| Formula | Case | Theory | Remark | Result |
|---|---|---|---|---|
| a free-standing (110) film of 6 cation layers cut from tetragonal (P42/nmc) ZrO2 | indexed on a 3.6 × 3.6 × 5.2 Å cell, with 2 × (O added as a peroxide) on each face per 26 Å² cell | r2SCAN+rVV10 | not checked against measurements | bulk-referenced out-of-plane strain between cation planes 1 and 2 (labeled from the surface, two-face average) -0.6 %; bulk-referenced out-of-plane strain between cation planes 2 and 3 (labeled from the surface, two-face average) 0.0 %; bulk-referenced out-of-plane strain between cation planes 3 and 4 (labeled from the surface, two-face average) 0.0 % |
| a free-standing (010) film of 2 cation layers cut from polar orthorhombic (Pca21) HfO2 | polar axis c, with 2 × (O replaced by 2 F) on each face per 26 Å² cell | r2SCAN+rVV10 | not checked against measurements; the film left that phase as it relaxed, and what it became depends on the search | bulk-referenced out-of-plane strain between cation planes 1 and 2 (labeled from the surface, two-face average) 20.4 % |